Simulation summary

- rubidium zinc chloride Rb2ZnCl4 (Pnma): r²SCAN+rVV10 mean electron mass 0.44 m_e
- C6H18Cl2O6P2Pd (Cc): r²SCAN+rVV10 mean electron mass 13.00 m_e
- potassium magnesium manganese chloride KMgMnCl6 (C2/c): r²SCAN+U+rVV10 mean electron mass 12.00 m_e
- antifluorite Na2Po: r²SCAN+rVV10 mean electron mass 0.18 m_e
- CaSrNF (R3m): DFT-r2SCAN mean electron mass 0.41 m_e
- C14H12Cl3N5Os (C2/c): r²SCAN+rVV10 mean electron mass 2.80 m_e
- CuFeIBr3 (P1): r²SCAN+U+rVV10 mean electron mass 12.00 m_e
- strontium chromium zirconium oxide Sr3Cr2ZrO9 (C2): r²SCAN+U mean electron mass 21.00 m_e
- Ca3NBr3 (P21/m): r²SCAN+rVV10 mean electron mass 0.72 m_e
- SmTlGeS4 (P21/m): r²SCAN+rVV10 mean electron mass 0.69 m_e
- sodium scandium plutonium selenide Na4ScPu3Se8 (R-3m): r²SCAN+rVV10 mean electron mass 8.10 m_e
- Y2SrSi3O10 (P21/m): DFT-r2SCAN mean electron mass 0.49 m_e